Q: What does DFT-r2SCAN give for cubic inverse perovskite Sr$_{3}$GeO?
A: The formation energy is -1.59 eV per atom.

Q: What does DFT-r2SCAN give for Na2SnO3 in C2/c?
A: The lattice parameter along the a axis is 10.03 Å, the lattice parameter b is 6.811 Å, the lattice parameter c is 5.749 Å, the theoretical density is 4.034 g/cm3, the average distance from each atom to its closest neighbor is 2.079 Å and the lattice parameter β (conventional cell) is 117.0 deg.